First-principles data

Crystal, Symmetry, Case, Theory, Result
monoclinic N₂Se₃O₂, "C2/c, no. 15", -, HSE06+D3(BJ), V/N 18 Å3/atom
cubic ordered Ba₀.₂₅Sr₀.₇₅O, "Pm3̄m, no. 221", +2% biaxial strain in the (001) plane, HSE, "computed minimum direct band gap 3.758 eV; ΔE vs. the undeformed cell 7.358 meV/atom; average in-plane normal stress (+ tensile, − compressive) 3.074 GPa"